Calculated properties

## ZnGeO$_3$ (No. 38), +1% [010] uniaxial strain
r2SCAN meta-GGA results
first-shell Zn bond distance (max.): 2.105 Å
mean lateral strain ε$_{lat}$: -0.381 %